Calculated properties

| Crystal | System | Theory | Remark | Common logarithm of the elementary-step rate constant in s⁻¹ at 25 °C, referenced to the adsorbed state | Common logarithm of the elementary-step rate constant in s⁻¹ at 250 °C, referenced to the adsorbed state | Common logarithm of the elementary-step rate constant in s⁻¹ at 600 °C, referenced to the adsorbed state |
|---|---|---|---|---|---|---|
| silanol-terminated alpha-cristobalite SiO2 (101) surface, 4.9 OH nm⁻², all single silanols | etch step (*NH)(*O)2SiF + HF(g) + HF(g) → (*O)2SiF2···*NH2 + HF(g) (HF adding across the Si-N back bond, with a second HF as the proton's relay; NH in place of one of the site's O neighbours), lateral cell area of 1.63 nm² | transition-state theory on ωB97M-V//r²SCAN+rVV10 | r2SCAN+rVV10 missed its lab check on barriers; the products lie above the transition state | 2.2 | 6.3 | 8.4 |